Calculated properties

Calculations on a pair made of Y on the Hf site and W on the Hf site in baddeleyite-type HfO2 (charge 0, spin 1/2, about C1 symmetry, nucleus: O with 1 W at 1.92 Å, 1 Hf at 2.10 Å and 1 Y at 2.34 Å, 1.92 Å from the atom with the most spin) with DD-PBE0 on HSE06 geometries yield an a_iso(¹⁷O) of 0.45 MHz, a uniaxial hyperfine constant b of the oxygen-17 nucleus (A∥ = a + 2b) of -7.43 MHz, a quadrupolar coupling constant χ of oxygen-17 of -3.11 MHz and a Voronoi spin population of the atom of 0.044 electrons.